formula & space group & case & functional & remark & result \\
\hline
wurtzite AlN & P63mc & Ga on Al's site next to O on N's site, charge 0, spin 1/2, about Cs symmetry, nucleus: N with 4 Al at 1.89 to 1.90 Å, 3.6 Å from the atom with the most spin, mean of 2 alike & r2SCAN on HSE06 geometries & this charge is never the stable one; in a test radical the isotropic part was over 25% off the all-electron value & ¹⁴N Fermi contact hyperfine constant 6.42 MHz; ¹⁴N dipolar HFCC A_dip (A∥ = A_iso + 2A_dip) 0.50 MHz \\
zinc-blende boron nitride & - & substitutional C on the B site adjacent to H in an interstitial position, charge +1, spin 1/2, about C3v symmetry, nucleus: N with 4 B at 1.53 to 1.57 Å, 3.69 Å from the atom with the most spin, mean of 3 alike & PBEsol on HSE06 geometries & - & ¹⁴N Fermi contact hyperfine constant 3.71 MHz; ¹⁴N dipolar HFCC A_dip (A∥ = A_iso + 2A_dip) 0.52 MHz; ¹⁴N quadrupole coupling constant e²qQ/h 0.12 MHz; ∫(ρ↑ − ρ↓) dV over the atom's Voronoi cell 0.009 electrons \\
gallium nitride (GaN) & - & substitutional Li on the Ga site adjacent to substitutional Sc on the Ga site, charge 0, spin 1, about Cs symmetry, nucleus: N with 3 Ga at 1.94 to 1.96 Å and 1 Li at 2.22 Å, with the most spin, mean of 2 alike & PBEsol on HSE06 geometries & - & ¹⁴N Fermi contact hyperfine constant 6.86 MHz; ¹⁴N dipolar HFCC A_dip (A∥ = A_iso + 2A_dip) 10.6 MHz; ¹⁴N quadrupole coupling constant e²qQ/h 1.48 MHz; ∫(ρ↑ − ρ↓) dV over the atom's Voronoi cell 0.481 electrons \\